Computed values

AlAu2Mg (P4/mmm, tetragonal) by r²SCAN+SOC -> average DOS within approximately ±0.2 eV of the Fermi level 0.248 states/eV per atom, mean Fermi velocity ⟨vF⟩ 12.21 10⁵ m/s
Al2TaHf (Cmmm, orthorhombic) by PET-OMAD-S (machine-learned potential) -> V/N 17.2 Å³/atom
TaTiGe2 (Pmmm, orthorhombic) by HISS -> calculated band gap 0.00 eV
Ta5Nb (Cmmm, orthorhombic) by HSE06 -> average DOS within approximately ±0.4 eV of the Fermi level 1.101 states/eV per atom